First-principles data

formula; symmetry; system; lab value; method; remark; result
AgAuS; Cmcm; (100) facet, thickness t = 4.5 Å; -; PBEsol; -; surface energy 0.21 J/m²
Nb; I4/mmm; neutral Nb interstitial, under +1.5% of biaxial strain in the (001) plane, 32-atom cell, from the pure elements; -; PBEsol; -; defect formation energy 4.79 eV
Sn3S5Se; Cm; -; -; PBEsol+D3(BJ); -; hole mass (harmonic mean over directions) 0.753 m_e
NiTi2; Fm-3m; -; -; LDA; -; computed band gap 0.00 eV
Ga2AlN3; Immm; Cd_Ga defect, substitution level 1/10; -; PBE; doubtful: it includes the strain energy of another functional's geometry; substitution energy 3.11 eV
ordered Mg0.8Cd0.2S; R3m; (11-20) facet, thickness t = 8.1 Å; -; revTPSS; doubtful: it includes the strain energy of another functional's geometry; surface energy 0.54 J/m²
Li2TiF6; P42/mnm; (001) facet, thickness t = 13.4 Å; -; LDA; -; surface energy 0.49 J/m²
WMoS2Se2; P3m1; neutral Mo vacancy (next to 3 S and 3 Se), 36-atom cell, from the pure elements; -; PBE; doubtful: it includes the strain energy of another functional's geometry; defect formation energy 5.32 eV
CuPt-ordered In2AsSb; R3m; Sn substituting for Sb, 1 in 7; -; r2SCAN; -; density of states within about 0.4 eV of the Fermi level 0.135 states/eV per atom
wurtzite BP; -; (11-20) facet, thickness t = 14.4 Å; bulk BP (zincblende, F-43m): band gap = 2.1 eV (300 K); HSE06@PBE; -; computed band gap 1.52 eV
Ag2Ti2SiGe; Pmn21; (100) facet, thickness t = 7.6 Å; -; r2SCAN; -; "mean distance to the nearest neighbour 2.546 Å; distance between the film's outermost nuclei 6.171 Å; shortest distance between two atoms 2.434 Å"
NiClI; R3m; sheet, 3 layers; -; r2SCAN+rVV10; -; net moment 0.66 μB per atom